Compound, Space group, Case, experiment, Functional, Remark, Result
Cd2CuInSe4, Cm, -, -, r2SCAN+rVV10, -, bulk elastic modulus 56 GPa
Al, Fm-3m, dilute Ag solute, -, r2SCAN, -, heat of solution of silver on the aluminum sublattice 0.23 eV; solution energy of Ag on the Al site at saturation 0.31 eV; volume change per Ag atom substituting for Al 1.8 Å^3; Ag_Al–vacancy binding energy 0.11 eV
PbCuAsO4, P-1, (111) surface, -, r2SCAN+rVV10, -, surface energy per unit area 0.49 J/m²
HfN5Zr4, I4/m, zinc interstitial, -, r2SCAN, with one N atom pushed out of its site, insertion voltage for a single Zn atom -3.76 V; partial atomic volume of a single added Zn atom 22.4 Å^3
CaCoO3, Cmcm, -, -, r2SCAN, -, atomic volume 9.9 Å^3/atom
Cu3In, Pmmn, -, -, r2SCAN, -, crystal density 9.16 g/cc; E_hull (compound itself excluded from the hull) 24 meV atom⁻¹; crystal binding energy relative to isolated atoms 3.53 eV atom⁻¹; DOS at E_F 0.30 per eV per atom
monoclinic Nb12O33W(10-1) slab, -, -, -, r2SCAN, -, ΔE_ads(H2O) at a metal/metalloid cation site -1.16 eV; ΔE_ads(NH3) at a metal/metalloid cation site -1.16 eV; cation-site adsorption energy of H2O relative to that of NH3 0.00 eV
Y8WNi8Bi7, F-43m, (310) surface, -, r2SCAN, -, surface energy per unit area 1.21 J/m²
AsBiPbZn(01-12) slab, R3m, -, -, RPBE, perhaps lowered by a distortion, surface energy per unit area 0.10 J/m²
AgHg2InS4, Cm, -, -, HSE06, -, calculated energy band gap 0.69 eV
Cu4CdSi2S7, Cc, -, -, HSE06, -, calculated minimum direct energy gap 2.60 eV; calculated E_g^SOC 2.59 eV
Cu3Au-type MnNi3, -, -, -, r2SCAN, -, shear modulus 100 GPa; Young's modulus E 256 GPa
Ni5Si3Y, Pnma, -, -, r2SCAN, -, shear modulus 75 GPa; Young's modulus E 198 GPa
Ge2NbTi2(221) slab, P4/mbm, -, -, r2SCAN, -, surface energy per unit area 1.92 J/m²
Cu4Ni3Zn, C2/m, -, -, r2SCAN+rVV10, -, crystal density 9.32 g/cc; E_hull (compound itself excluded from the hull) 39 meV atom⁻¹; crystal binding energy relative to isolated atoms 4.13 eV atom⁻¹; DOS at E_F 0.56 per eV per atom
brookite (O2Ti), -, -, density = 4170 kg/m³ (brookite); O2Ti (phase not stated): cohesive energy = 1916 kJ/mol (atomization enthalpy from thermochemical formation enthalpies), r2SCAN+rVV10, -, crystal density 4.15 g/cc; E_hull (compound itself excluded from the hull) -144 meV atom⁻¹; crystal binding energy relative to isolated atoms 6.91 eV atom⁻¹